Simulation summary

Task: estimate the GGA-PBE result for Ru₄ReTa₅ (R3̄m).
Answer: density 15.40 g/cc, energy relative to competing phases 12 meV atom⁻¹, crystal binding energy relative to isolated atoms 7.87 eV/atom and total density of states (TDOS) at E_F 0.86 per eV per atom